[r²SCAN+rVV10] PH3 on F-passivated α-Al2O3(1-102) with 8.2 terminal and 8.2 bridging F per nm², adsorbed as the whole molecule, 0.82 per square nanometre (remark: the surface is metastable, as it has a lower form; a bond of the surface opens): length of the shortest adsorbate-to-surface P-Al bond = 2.46 Å, largest change in d(P–H) from the free to the adsorbed molecule = -0.021 Å